First-principles data

Compound & Space group & Case & Theory & Result \\
\hline
GeZrO₃ & I4/m & pressure: 1.5 GPa & rev-vdW-DF2 & V/N 15.0 A^3/atom \\
GeSi₂ & P3m1 & uniaxial ε_[0001] = +2%, ε⊥ = 0 & PBEsol & calculated energy gap 0.39 eV \\